First-principles data

According to PBEsol on HSE06 geometries, the Ir<sub>Zr</sub> defect in monoclinic ZrO<sub>2</sub> (P2<sub>1</sub>/c) (charge +1, spin 1, about C1 symmetry, nucleus: Zr with 7 O at 2.02 to 2.37 Å, 3.43 Å from the atom with the most spin) (remark: hardly checked against measurements for such a metal; the ground state is unsure; the isotropic part lacks core polarization) has a ⁹¹Zr dipolar hyperfine term T (A∥ = a<sub>iso</sub> + 2T) of -0.89 MHz.